DFT results

crystal & space group & case & theory & result \\
\hline
WTa4C5 & Immm & (010) slab, film thickness 8.8 Å & DFT (PBE) & density of states within about 0.2 eV of the Fermi level 0.478 states/eV per atom \\
CrGeTe2 & Pnnm & - & vdW-DF-cx & density of states within about 0.2 eV of the Fermi level 0.266 states/eV per atom; spin polarisation near the Fermi level 97.66 %; largest spin moment on one atom 3.781 μB \\